When Ti-substituted ZrO2 with the tetragonal P42/nmc structure and an Ti cation fraction of 12.5% (fully relaxed Zr28Ti4O64 supercell, one special quasi-random structure) is calculated with r2SCAN meta-GGA (remark: the same calculation in r2SCAN+rVV10 missed its lab check), the energy relative to the polar Pca21 phase is 5.9 meV per formula unit. When Rh in place of one Ni atom 3.8 Å below the Si-terminated NiSi2(111) surface is calculated with r2SCAN+rVV10 on rescaled rev-vdW-DF2 geometries (remark: the same calculation in rev-vdW-DF2 missed its lab check on pure metals), the substitution energy (Rh taken from solid Rh, Ni returned to ferromagnetic solid Ni) is -0.62 eV. When interstitial-type O defect near the boundary of non-crystalline HfO2 on non-crystalline InGaZn4O7 (inside the amorphous HfO2 film, 4.3 Å off interface 1, +2 state bonded to 2 hafnium and 1 oxygen, -2 state bonded to 3 hafnium) is calculated with r2SCAN meta-GGA (remark: one site in one model; not converged with the cell's size; the same calculation in HSE06 missed its lab check), the effective correlation energy U (charge +1) is -1.36 eV, the effective correlation energy U (charge 0) is 2.12 eV and the effective correlation energy U (charge -1) is -0.79 eV. When the reaction [I]* + HfCp(NMe2)3 → NMe2* + [I]Hf(C5H5)(NMe2)2 (HfCp(NMe2)3 = (cyclopentadienyl)tris(dimethylamido)hafnium) at a full inhibitor layer of iodoethane (bound by EtI → C2H5* + I*; 1.7 per nm²) on amorphous HfO2 with 6.7 OH per 100 Å² of surface (1.19 nm² supercell) is calculated with r2SCAN+rVV10 (remark: not checked against measurements; one patch of a glass that a learned potential made; other bonds change too), the reaction energy (from the separated reactants to the separated products) is -0.88 eV. When W on Al's site in zinc-blende AlAs [F-43m] (charge +1, 2 unpaired electrons, no free-carrier scattering, 1e20 defects/cm³) is calculated with PBEsol (partly with r2SCAN force constants) + T-matrix and Boltzmann transport (remark: the same calculation in r2SCAN missed its lab check on dopants that give free carriers; the defect's scattering is probably a little low; leaves out scattering by the defect's spin or reorientation), the mean phonon-defect scattering rate from the force-constant change alone (0.5 THz) is 0.014 ns⁻¹, the mean phonon-defect scattering rate from the force-constant change alone (1 THz) is 0.28 ns⁻¹, the mean phonon-defect scattering rate from the force-constant change alone (1.5 THz) is 2.0 ns⁻¹, the mean phonon-defect scattering rate from the force-constant change alone (2 THz) is 12 ns⁻¹, the mean phonon-defect scattering rate from the force-constant change alone (3 THz) is 30 ns⁻¹ and the mean phonon-defect scattering rate from the force-constant change alone (4 THz) is 39 ns⁻¹. When C15 LaOs2 [Fd-3m] (r2SCAN structure) is calculated with r2SCAN meta-GGA, the mean Fermi velocity is 3.95 ×10⁵ m/s. We ran HSE06 hybrid DFT on an O_{N} center in beta-silicon nitride [#176] (charge -2, spin 1/2, on the N site with 3 Si at a mean 1.74 Å, about C1 symmetry, nucleus: N with 3 Si at 1.73 to 1.78 Å, 1.78 Å from the atom with the most spin) (remark: this charge is never the stable one) and found that its net p spin on the atom (in its PAW sphere) is 0.024 electrons. We ran HSE06 hybrid DFT on a Cr_{Ga} center in wurtzite gallium nitride [#186] (charge +1, spin 1, about C3v symmetry, nucleus: Ga with 4 N at 1.94 to 1.96 Å, 6.07 Å from the atom with the most spin, mean of 6 alike) and found that its quadrupole coupling eQVzz/h of ⁶⁹Ga is 4.47 MHz, its field-gradient asymmetry η is 0.07 and its net spin on the atom (in its Voronoi cell) is 0.000 electrons.